DFT results

Compound; Space group; System; experiment; Theory; Result
Co5Pt4Ga3; No. 12; -; -; r²SCAN; V/N 13 Å3/atom
LaY2Hf6N9; P-31m; -; -; r²SCAN; "specific surface energy of the easiest face in its most favourable termination 1.40 J/m^2; work function of the most stable termination of the lowest-energy surface 1.77 eV"
TiTaS; No. 129; -; -; r²SCAN; magnetic moment per atom 0.0 μ_B/atom
Lu2CrO6; No. 121; -; -; r²SCAN; bulk modulus B 145 GPa
Ag2GaO3; No. 193; -; -; r²SCAN; V/N 13 Å3/atom
Sc3Hf4Ge6Te; No. 59; -; -; r2SCAN+rVV10; E_form -0.9 eV atom⁻¹
ReSb5O12(SO4)4; No. 1; -; -; HSE; theoretical bandgap 2.9 eV
Na3Ge5TaO14; No. 150; -; -; r²SCAN; "EST(h⁺) 1.42 eV; STH level depth 3.66 eV"
ReCl3; No. 11; -; ReCl3 (R-3m): density 4.9 g/cm³, cohesive energy 3.65 eV per atom (heats of formation); r2SCAN+rVV10; "crystal density 4.82 g/cm³; E_hull (compound itself excluded from the hull) 11 meV atom⁻¹; atomization energy per atom 3.89 eV atom⁻¹"
Ba2AuI3; No. 11; (210) surface plane; -; r2SCAN+rVV10; surface energy γ 0.4 J/m^2
VW5Ir2Pt4; No. 119; -; -; r²SCAN; V/N 15 Å3/atom
MnInCrS4; No. 74; -; -; HSE; "theoretical Eg (direct) 2.25 eV; bandgap calculated with spin–orbit coupling (SOC) 2.24 eV"